Compound & Space group & Case & Theory & Calculated bandgap energy [eV] & lab value \\
\hline
YMg₂Sr & P4/mmm & - & HSEsol & 0.0 & - \\
TiKO₃ & C2/m & - & r2SCAN-L & 2.0 & - \\
IrCo₃Sb₄Te₄ & R3 & - & ωB97X & 4.7 & - \\
Bi₄Rh₄Se₃S & R3 & [112̄0] axis strained uniaxially by -0.8% & HSE06 & 0.8 & - \\
AgTlSnCl3F3 & P1 & - & HSE06 & 4.2 & - \\
2H-CuAlO2 & P63/mmc & -3.6% biaxial strain in the (11-20) plane, other dimensions held & PBEsol & 2.3 & - \\
SnHfS₂Se₂ & P3̄m1 & -1% equibiaxial strain in (0001) & PBE0 & 1.4 & - \\
In2AlGa3As4P2 & Cm & - & DD-r2SCANH+SOC & 0.9 & - \\
Ni2PdSn & P63/mmc & - & HSE06 & 0.0 & - \\
T′-La2PdO4 & I4/mmm & - & PBEsol+DMFT & 0.0 & - \\
NaAgMgSnS4 & I-4 & - & PBEsol+D3 & 1.2 & - \\
Au₂TlSb & R3̄m & - & LDA & 0.0 & - \\
Ru8Ga & I4/mmm & - & PBEsol & 0.0 & - \\
AsSe₂ & P2₁ & - & r2SCAN & 0.9 & - \\
CsRbH4N2 & Pm & -1.5% biaxial strain in the (001) plane & HSE06 & 3.3 & - \\
PtTa & Cmcm & - & r2SCAN+rVV10 & 0.0 & PtTa (phase not stated): band gap = 0 eV (a metal, no gap) \\